1. SrIn2SnO6 in R-3, (11-20) surface, 11.1 Å film: r²SCAN+rVV10 ionization energy 6.77 eV
2. YSc2N3(001) slab in P4/nmm, thickness t = 13.8 Å: r²SCAN+rVV10 ionization energy 2.90 eV